Calculated properties

Task: estimate the RPA@r²SCAN result for NbSrPS2 (space group P4/mmm).
Answer: formation energy -1.1 eV per atom

Q: What does r2SCAN give for SnV2Nb (space group Ama2)?
A: The formation energy is -0.1 eV per atom.